Computed values

When monoclinic MnSrF5 (C2/c, no. 15) is calculated with r2SCAN+U, the Vzz at the Sr nucleus is -2.78 ×10²¹ V/m², the asymmetry parameter η of the Sr EFG tensor is 0.23, the Sr NQCC (absolute value) is 20.5 MHz, the Sr NQR frequency ν_NQR (highest line) is 3.40 MHz, the Vzz at the Mn nucleus is -5.71 ×10²¹ V/m² and the asymmetry parameter η of the Mn EFG tensor is 0.75. When tetragonal Pa2Rb3O5F2 (I4/mmm, no. 139) is calculated with r²SCAN, the total DOS at the Fermi energy calculated with SOC is 0.84 per eV per atom.